HSE06+D3(BJ) gives trigonal WMoS₃Se (No. 156) (+3.6% axial strain along [0001] at fixed cross-section) a calculated Eg of 1.2 eV.